wurtzite InSb, antimony vacancy by HSE06 → (+/0) CTL above the VBM 0.37 eV, (+/0) CTL below the CBM 0.00 eV